Computed values

r²SCAN+rVV10//rev-vdW-DF2 run on ScCp3 adsorbed on Al/Sc-terminated Al3Sc(111) precovered with 2.5 CH3CH(CH2)CH3 per nm², 2.03 nm² cell (remark: the same calculation in rev-vdW-DF2 missed its lab check on clean surfaces) finished: adsorbate binding energy (negative = attractive) = -1.51 eV, ΔΔE_ads vs. clean surface (positive = weaker binding) = -0.03 eV
ωB97M-V//r²SCAN+rVV10 run on SiHMe3 adsorbed on a free monolayer of WS2, coverage 0.72 per nm², intact (remark: not checked against measurements) finished: electronic adsorption energy ΔE_ads, exothermic negative = -0.41 eV
rev-vdW-DF2 run on Rh(Me-amd)(CO)2 adsorbed on Rh(111) precovered with 5.1 C2H5 per nm², 1.57 nm² cell, Me-amd: N,N'-dimethylacetamidinate (remark: this method missed its lab check on clean surfaces; a ligand is bound by another atom than usual) finished: adsorbate binding energy (negative = attractive) = -1.60 eV, ΔΔE_ads vs. clean surface (positive = weaker binding) = 1.96 eV
RPBE//rev-vdW-DF2 run on H₂O adsorbed on the (0001) surface of ruthenium precovered with 1.3 hfac per nm², 1.59 nm² cell, hfac: hexafluoroacetylacetonate (remark: the same calculation in rev-vdW-DF2 missed its lab check on clean surfaces) finished: adsorbate binding energy (negative = attractive) = -0.56 eV
rev-vdW-DF2 run on SiH₃CH₃ on the Ni-terminated (100) surface of δ-Ni₂Si (axes b < a < c) bearing 2.9 CH₂CHCH₂ species per nm², 1.05 nm² cell (remark: this method missed its lab check on clean surfaces; the layer rearranges into a higher form than its reference, and a lower one may exist) finished: adsorbate binding energy (negative = attractive) = -1.28 eV
RPBE-D3//r²SCAN+rVV10 run on SiH(NMe2)3 adsorbed on bare In0.5Ga0.5As(110), coverage 0.69 per nm², intact (remark: the same calculation in r2SCAN+rVV10 missed its lab check; the alloy is an ordered stand-in) finished: electronic adsorption energy ΔE_ads, exothermic negative = -0.81 eV
rev-vdW-DF2 run on Si(CH₃)₃(N(C(CH₃)(NCH₃))(CH₃)) in the adsorbed state on the (111) face of Ni (remark: this method missed its lab check) finished: adsorbate binding energy (negative = attractive) = -1.49 eV, ΔE_form (ref. CH₄(g), NH₃(g), SiH₄(g), H₂(g)) = 3.46 eV
RPBE-D3//r²SCAN+rVV10 run on Ti(NMe2)4 adsorbed on fluorinated rutile SnO2(110), with 4.7 terminal F and 4.7 bridging F per nm², coverage 0.78 per nm², intact (remark: not checked against measurements; the gap nearly closes, so it's sensitive to the cell and method; depends on the slab's thickness; at best metastable, as a reacted form is lower in r2SCAN+rVV10) finished: electronic adsorption energy ΔE_ads, exothermic negative = -2.23 eV
ωB97M-V//r²SCAN+rVV10 run on RuCp2 adsorbed on GaN(0001), with H on three in four of the top Ga atoms, coverage 0.95 per nm², intact (remark: not checked against measurements; the slab has an unscreened polarization field; a bond of the surface opens) finished: electronic adsorption energy ΔE_ads, exothermic negative = -0.92 eV
rev-vdW-DF2//r²SCAN+rVV10 run on SiH2Cl2 adsorbed on bare GaSb(110), coverage 0.63 per nm², intact (remark: the same calculation in r2SCAN+rVV10 missed its lab check; at best metastable, as a reacted form is lower in r2SCAN+rVV10) finished: electronic adsorption energy ΔE_ads, exothermic negative = -0.39 eV
optB88-vdW//rev-vdW-DF2 run on surface-bound CH₃C(CH₂)OH on aluminum-terminated NiAl(100) (remark: the same calculation in rev-vdW-DF2 missed its lab check) finished: adsorbate binding energy (negative = attractive) = -2.39 eV, formation energy w.r.t. CH₄(g) + H₂O(g) + H₂(g) = 0.93 eV
r²SCAN+rVV10 run on SiH3(NMe2) adsorbed on β-Si3N4(10-10) with 4.5 NH2 and 4.5 NH per nm², coverage 0.76 per nm², intact (remark: not checked against measurements) finished: electronic adsorption energy ΔE_ads, exothermic negative = -0.53 eV
r²SCAN+rVV10//rev-vdW-DF2 run on adsorbed SiF₃CH₃ on the silicon-terminated (210) surface of HfSi (indexed with b < c < a) (remark: the same calculation in rev-vdW-DF2 missed its lab check) finished: adsorbate binding energy (negative = attractive) = -0.69 eV, ΔE_form (ref. CH₄(g), SiH₄(g), HF(g), H₂(g)) = -4.80 eV
optB88-vdW//rev-vdW-DF2 run on HCl adsorbed on the Ru/Si-terminated (110) facet of RuSi with CsCl-type structure at an Cl precoverage of 3.1 per nm², 0.97 nm² cell (remark: the same calculation in rev-vdW-DF2 missed its lab check on clean surfaces; an adsorbed state may be short-lived) finished: adsorbate binding energy (negative = attractive) = -0.26 eV, ΔΔE_ads vs. clean surface (positive = weaker binding) = -0.01 eV
rev-vdW-DF2 run on MoBr4 adsorbed on Si-terminated tetragonal MoSi2(112) precovered with 19.4 Mo per nm², 1.24 nm² cell (remark: this method missed its lab check on clean surfaces; a bond is so stretched that an adsorbate may be little more than its pieces; an adsorbed state may be short-lived; it may split as it lands) finished: adsorbate binding energy (negative = attractive) = -8.03 eV
rev-vdW-DF2 run on OH on clean TiC(100), coverage 0.82 per nm², intact (remark: the same calculation in r2SCAN+rVV10 missed its lab check; at best metastable, as a reacted form is lower in r2SCAN+rVV10) finished: electronic adsorption energy ΔE_ads, exothermic negative = -2.84 eV